Computed values

When H_i near the interfaces of the Hf0.5Zr0.5O2/SiO2/Si(001) stack (depth 2.1 Å in the amorphous SiO2, from interface 2 (the first interface between SiO2 and Hf0.5Zr0.5O2), 1 O neighbours in charge state +1, 1 Hf in charge state -1) is calculated with TASK (remark: one site in one model; one charge is only metastable; not converged with the cell's size; the same calculation in HSE06 missed its lab check), the (+1/-1) charge transition level above the Si VBM is -0.21 eV.
We ran rev-vdW-DF2 on H2O on N(CH3)2-precovered Mo(110) (4.5 N(CH3)2/nm²) (surface cell area 1.12 nm²) and found that its net atoms-in-molecules (AIM) charge of the adsorbate is -0.05 e, its Δφ on adsorption is 0.16 eV and its wavenumber of the stiffest harmonic adsorbate mode is 3715 cm-1.
When Cl incorporated on the C sublattice complexed with vanadium incorporated on the Si sublattice in 4H-SiC (on the quasi-cubic site of C and the quasi-cubic site of Si, net spin 2 μB at charge +2 and 3 μB at charge +1) is calculated with r2SCAN + one-dimensional multiphonon theory with HSE06 coupling (remark: the spin is unsure; from an extrapolated curve; other routes probably dominate; such values missed their lab check badly, and real capture can be far faster), the hole-capture cross section of the +1 charge state at 300 K, direct multiphonon process is 3.8e-23 cm².
When magnesium on the gallium site near the interface of a-SiO2 on a-InGaZnO4 (in the amorphous InGaZnO4, 2.7 Å away from interface 1) is calculated with TASK (remark: one site in one model; the glass itself may hold the carrier; involves a charge at which the stack's own anions bond to each other; the same calculation in HSE06 missed its lab check), the +1/-1 CTL referenced to the VBM of amorphous InGaZnO4 is 0.16 eV.
We ran rev-vdW-DF2//r2SCAN+rVV10 on the reaction N-TiBr3* + NH3 → N-TiBr2(NH2)* + HBr (co-reactant's ligand exchange; following N-H* + TiBr4 → N-TiBr3* + HBr; the grafted Ti is bonded to one N and two NH of the surface) on TiN(111) capped by a complete NH layer occupying the next N layer's sites (0.93 nm² surface cell) (remark: r2SCAN+rVV10 missed its lab check on barriers; a higher saddle may lie on the way; a lower path may exist) and found that its activation energy from the adsorbed state is 1.68 eV, its relative energy of the transition state (zero = separated reactants) is 1.01 eV, its backward barrier from the adsorbed products is 0.08 eV and its overall kinetic barrier for reaction and desorption (largest cumulative climb between any state and a later one) is 1.83 eV.
We ran optB88-vdW//rev-vdW-DF2 on atomic I adsorbate on Si-terminated tetragonal MoSi2(112) with a preadsorbed I density of 5.6 per nm² (surface cell area 1.24 nm²) (remark: the same calculation in rev-vdW-DF2 missed its lab check on clean surfaces; the surface itself rearranges; the layer rearranges into a higher form than its reference, and a lower one may exist) and found that its surface binding energy of the adsorbate, E_b (negative if bound) is -1.68 eV and its E_ads − E_ads(clean surface), positive if weaker is 1.05 eV.
We ran RPBE//rev-vdW-DF2 on TaBr5 adsorbed on a silicon-terminated TaSi2(10-12) slab precovered with 13.8 hydrogen atoms per nm² (surface cell area 1.53 nm²) (remark: the same calculation in rev-vdW-DF2 missed its lab check on clean surfaces; it may split as it lands) and found that its surface binding energy of the adsorbate, E_b (negative if bound) is 0.24 eV.
We ran LAK on r2SCAN geometries on an O atom (bonded to 1 In, 1 Ga and 1 Zn; to 1 In, 2 Ga and 1 Zn without the defect; 2.76 Å from the defect) at an O vacancy (charge +2; the missing O was bonded to 1 In and 2 Zn; nearest metals Zn at 1.9 Å, Zn at 2.2 Å, Zn at 2.6 Å, In at 3.0 Å and In at 3.4 Å) in amorphous phase of In-Ga-Zn-O with 1:1:4 cation stoichiometry (remark: such values missed their lab check; a learned potential made the glass) and found that its ¹⁷O C_Q is 4.49 MHz.
When a surface O atom (bonded to H and Hf, and to Ti of the adsorbate; donating an H bond to O; 0.1 Å below the adsorbate-free surface's top heavy atom) beside the adsorbed product of the step O-H* + Ti(OiPr)4 → O-Ti(OiPr)3* + iPrOH on (-111)-oriented monoclinic HfO2 with a hydroxylated surface holding 2.3 terminal OH, 2.3 bridged OH and 2.3 H2O per square nanometre (coverage 0.76 × 10¹⁴ cm⁻²) is calculated with HSE06 ΔSCF on r2SCAN+rVV10 geometries (remark: its lab check passed, but had no case like this; the product may have lower forms), the O 1s binding energy (referenced to the vacuum level of the adsorbate-free surface, calibrated to one measured line) is 535.79 eV and the XPS chemical shift of O 1s from the substrate component is 1.07 eV.
We ran r2SCAN on r2SCAN+rVV10 geometries on 2H-phase MoTe2 (P63/mmc) with 1% Sb-for-Te substitution (dopant concentration 2.6×10²⁰ cm⁻³) (layered crystal in bulk form, neutral dopant superlattice, r2SCAN+rVV10 cell parameters of the undoped host, SOC excluded) (remark: not checked against measurements) and found that its ΔE_VBM (doped minus undoped, host cores aligned) is 0.034 eV, its remaining spectral weight at the top of the valence band is 94 %, its projection of the VBM state onto Sb is 3.0 %, its doping-induced conduction band edge shift (aligned at the host cores) is 0.011 eV, its band-unfolding weight of the CBM state is 99 % and its percentage contribution of antimony to the conduction band minimum (CBM) is 0.1 %.
When Mo incorporated on the Sn sublattice in tetragonal rutile SnO2 (N↑ − N↓ equivalent to 0 μB at q = +2 and 1 μB at q = +1) is calculated with DD-r2SCAN (remark: such values missed their lab check), the vertical emission energy for radiative capture of an electron by the defect in charge state +2 is 1.45 eV, the vertical absorption energy for exciting an electron from the defect at charge +1 to the conduction band is 3.32 eV, the vertical optical emission energy, defect to valence band, charge +1 before capture is 0.67 eV and the vertical photoionisation energy for hole release from charge state +2 is 2.53 eV.
When a surface O atom (bonded to Ge, and to Sn of the adsorbate; level with the adsorbate-free surface's top heavy atom) beside the adsorbed product of the step O-H* + Sn(NMe2)4 → O-Sn(NMe2)3* + HNMe2 on germanium (100) surface (2×1) whose dimers each carry one hydrogen atom and one OH group, with all the groups on the same side of the row (coverage 0.78 × 10¹⁴ cm⁻²) is calculated with r2SCAN+rVV10 (remark: the product may have lower forms), the r(O-Ge) is 1.77 Å and the distance from surface O to the bonded Sn atom of the adsorbate is 1.96 Å.
When vacancy-mediated migration of Ni in tetragonal NbAl3 (space group I4/mmm) (substituting for Al, as a complex with a vacant Al site) is calculated with optB86b-vdW on r2SCAN geometries (remark: the same calculation in r2SCAN missed its lab check), the Q at fixed vacancy concentration is 1.92 eV.
We ran PBEsol on r2SCAN geometries on one impact of a neutral 50 eV Ar atom on (0001) surface of α-quartz SiO2 with 9.7 geminal silanols per nm², after 9.7 OH/nm² have been substituted by Cl (at normal incidence onto a 0 K slab, aimed 0.1 Å from the highest Si, flight line 1.31 Å from Cl (height 1.5 Å above the top) and 0.10 Å from Si (at the top)) (remark: not checked against measurements; one trajectory, not a mean) and found that its E_final − E_initial (relaxed slab + outgoing species at rest vs. untouched slab + free projectile) is 8.26 eV.
When the F interstitial in hexagonal Co (space group P63/mmc) (FM, lowest-energy site, F coordinated by 6 Co) is calculated with RPBE, the nearest F–Co separation is 2.03 Å and the distance from F to the nearest ideal Co lattice site is 1.77 Å.
We ran HSE06 hybrid DFT on Mn incorporated on the Ga sublattice in zinc-blende GaAs (space group F-43m) (charge -1, spin 5/2, about Td symmetry, nucleus: Ga with 4 As at 2.44 to 2.46 Å, 8.03 Å from the atom with the most spin, mean of 12 alike) and found that its ∫(ρ↑ − ρ↓) dV over the atom's Voronoi cell is 0.002 electrons and its net p-electron spin within the atom's projector augmented-wave sphere is 0.001 electrons.
We ran GGA-PBEsol on cubic BAs (space group F-43m) (stretched along [111] with all other stress components relaxed to a constant 4 GPa hydrostatic pressure, stress and strain in excess of their hydrostatic values) and found that its true stress at 1% tensile strain is 3.47 GPa, its true stress at 2.5% tensile strain is 8.44 GPa, its true stress at 5% tensile strain is 16.0 GPa, its true stress at 7.5% tensile strain is 22.3 GPa, its true stress at 10% tensile strain is 27.5 GPa and its true stress at 12.5% tensile strain is 31.3 GPa.
We ran r2SCAN+rVV10//rev-vdW-DF2 on Ru(acac)2(CO)2 adsorbed on Ru(0001) precovered with 5.0 O per nm² (1.59 nm² cell, acac: acetylacetonate) (remark: the same calculation in rev-vdW-DF2 missed its lab check on clean surfaces) and found that its surface binding energy of the adsorbate, E_b (negative if bound) is -3.31 eV and its E_ads − E_ads(clean surface), positive if weaker is 0.39 eV.
We ran r2SCAN with half a core hole on an O atom (of a hydroxyl; neighbours Zn at 1.99 Å (which has 4 O), In at 2.12 Å (6 O), In at 2.55 Å (6 O); H at 0.985 Å; 0.98 Å from the defect) at interstitial H (charge +1; as a hydroxyl; nearest metals Zn at 2.5 Å, Zn at 2.7 Å, Ga at 2.8 Å, In at 2.8 Å and In at 2.9 Å) in amorphous phase of In-Ga-Zn-O with 2:2:1 cation stoichiometry (remark: such values missed their lab check; a learned potential made the glass) and found that its O K-edge XANES onset shift (same atom, with defect minus without) is 2.30 eV and its shift in the center of gravity of the O K-edge absorption relative to the same atom without the defect is 1.52 eV.
When an O atom (bonded to 3 Ga; 2.98 Å from the defect) at an O vacancy (charge 0; the missing O was bonded to 1 In and 3 Ga; nearest metals Ga at 1.5 Å, Ga at 2.0 Å, Ga at 2.4 Å, In at 2.5 Å and Ga at 3.2 Å) in amorphous phase of In-Ga-Zn-O with 1:4:1 cation stoichiometry is calculated with r2SCAN meta-GGA (remark: such values missed their lab check; a learned potential made the glass), the ¹⁷O C_Q is 5.14 MHz and the electric-field-gradient (EFG) asymmetry η is 0.21.
We ran r2SCAN+rVV10 on O vacancy in the vicinity of the a-SiO2/a-Al2O3 interface (6.1 Å into the amorphous SiO2 from interface 1, total charge 0, reaction: among the atoms of Si-Si + HF, a step that breaks F-H and forms Si-H and Si-F) (remark: one path at one site in one model; may include a change elsewhere in the stack; the reactants have a lower arrangement; not checked against measurements) and found that its energy difference between final and initial states, E_f − E_i is -4.16 eV.
When Hf incorporated on the Ga sublattice in cubic GaAl3P4 (space group P-43m) (ordered alloy) is calculated with HSE06 hybrid DFT (remark: this method missed its lab check on levels), the ZPL energy for hole capture by the 0 charge state is 1.95 eV, the relaxation energy E_rel (hole capture, initial charge 0) is 0.11 eV, the emission peak energy for radiative hole capture in charge state 0 is 1.84 eV and the 300 K emission peak width (FWHM) for capture of a VBM hole by the 0 charge state is 0.18 eV.
We ran GGA-PBEsol on the band of the Mo-Cl stretch of Cl bonded to Mo and W (one mode per cell) at the reacting site after the step MoCl4* → MoCl3* + Cl* (earlier: MoCl5 dissociates at its bond to Cl) on clean W(110) surface (cell area 1.1 nm²) (remark: such values missed their lab check in r2SCAN+rVV10; the product may have lower forms) and found that its harmonic vibrational frequency is 323 cm-1.
When the aqueous cleavage of the Si-Si bond of SiH2(SiH3)-SiH3 (a cluster model of silicon) by F⁻ (4 further explicit waters, etchant at 1 mol/L, associative path) is calculated with r2SCAN-D4/SMD//B3LYP-D4 (remark: this method missed its lab check), the G_rel of the reactant complex (RC) at 25 °C, with the infinitely separated reactants set to zero is 29.5 kJ mol⁻¹, the Gibbs free energy of the first transition state (Si-F bond formation) relative to the separated reactants at 25 °C is 64.2 kJ mol⁻¹, the Gibbs energy change from the separated reactants to the first intermediate (adduct) at 25 °C is 51.1 kJ mol⁻¹, the Gibbs energy of the second transition state relative to the separated reactants (Si-O forms and Si-Si breaks, 25 °C) is 112.4 kJ/mol, the free energy of intermediate 2, with the bond cleaved and a new group on the centre, relative to the isolated reactants at 25 °C is 96.3 kJ mol⁻¹ and the Gibbs free energy change at 25 °C from the separated reactants to the third transition state (2 H transfers) is 97.9 kJ mol⁻¹.
When BCl3 + (CH3)3CNH2 → BCl2NHC(CH3)3 + HCl (gas-phase protonolysis) is calculated with transition-state theory with Eckart tunneling on r2SCAN-D4//ωB97X-D3(BJ) (remark: the same calculation in ωB97M-V missed its lab check on rates), the log₁₀[k_∞(100 °C)/(cm³ molec⁻¹ s⁻¹)] is -14.2, the log₁₀[k_∞(200 °C)/(cm³ molec⁻¹ s⁻¹)] is -14.3, the log₁₀[k_∞(300 °C)/(cm³ molec⁻¹ s⁻¹)] is -14.4 and the log₁₀[k_∞(400 °C)/(cm³ molec⁻¹ s⁻¹)] is -14.4.
When Os migration by the interstitial mechanism in RhSi (space group Pnma) (axes b < a < c) is calculated with RPBE on r2SCAN geometries (remark: not checked against measurements), the energy barrier for migration parallel to [010] is 1.50 eV, the activation energy for migration within the (001) plane is 2.27 eV, the migration energy for three-dimensional diffusion is 2.32 eV, the formation energy of the highest transition state for Os migration, referenced to bulk Os is 4.85 eV, the energy of the true interstitial relative to the lowest-energy configuration, in which it occupies a host site is 0.43 eV and the activation energy for migration as a true interstitial, with no stop on a host atom's site is 1.74 eV.
When B_i in the interfacial region of Si4O5N2 on Si(001) (0.5 Å into the amorphous Si4O5N2 from interface 2, bonded to 1 O + 2 Si at charge +1, bonded to 1 N + 1 O + 1 Si at charge -1, Fermi level at the VBM of Si, against α-rhombohedral B) is calculated with HSE06 hybrid DFT (remark: one site in one model; not checked against measurements), the formation energy (q = 0) is 2.59 eV.
When an O atom (bonded to 4 In; 3.68 Å from the defect) at interstitial H (charge +1; as a hydroxyl; nearest metals Zn at 2.3 Å, Zn at 2.4 Å, In at 2.7 Å, Zn at 2.9 Å and In at 2.9 Å) in amorphous In-Zn oxide (In:Zn = 2:1) is calculated with LAK on r2SCAN geometries (remark: such values missed their lab check; a learned potential made the glass), the ¹⁷O C_Q is 2.51 MHz.
When Co incorporated on the Zr sublattice in monoclinic ZrO2 (charge +2, spin 5/2, about C1 symmetry, nucleus: O with 1 Co at 2.08 Å and 3 Zr at 2.11 to 2.23 Å, 2.08 Å from the atom with the most spin) is calculated with HSE06 hybrid DFT (remark: a lower, rearranged state exists; the ground state is unsure), the isotropic part of the ¹⁷O hyperfine tensor is -12.6 MHz, the electron–nuclear dipolar coupling constant T for ¹⁷O (A∥ = A_iso + 2T) is -3.59 MHz, the eQV_zz/h at the ¹⁷O nucleus is -2.14 MHz, the EFG asymmetry (V_xx − V_yy)/V_zz is 0.36, the ∫(ρ↑ − ρ↓) dV over the atom's Voronoi cell is 0.102 electrons and the l = 0 projected spin population in the atom's PAW sphere is 0.008 electrons.
When cadmium-doped wurtzite ZnO (8.33% of cation sites) ((0001) film, ε_xx = ε_yy = +1%, single SQS cell (Zn44Cd4O48)) is calculated with r2SCAN+rVV10, the CN_eff(Zn) is 4.0, the mean bond length around Zn is 1.976 Å, the CN_eff(Cd) is 4.0, the mean bond length around Cd is 2.173 Å, the CN_eff(O) is 3.9 and the mean bond length around O is 1.985 Å.
We ran HSE06 hybrid DFT on Nb incorporated on the La sublattice in C-type La2O3 (24d Wyckoff site with 6 oxygen neighbors, average site–O distance 2.45 Å) (remark: less sure for a partly filled d or f shell; r2SCAN misplaces the host's 4f levels; the host's gap may be too narrow) and found that its (−1/0) level relative to the valence band maximum is 4.56 eV and its (−1/0) level's depth below the conduction band minimum is 0.38 eV.
When Cu incorporated on the Si sublattice in zinc-blende SiGe (an ordered alloy, charge -1, atom: Si with 4 Ge at 2.37 to 2.41 Å, 3.9 Å from the defect) is calculated with HSE06 ΔSCF on r2SCAN geometries (remark: such values missed their lab check; the ground state's spin is unsure; one k-point can split like atoms by about 0.3 eV; the frozen core may make Si's shifts 10 to 20% too large), the Si 2p BE shift vs. pristine crystal is -0.46 eV.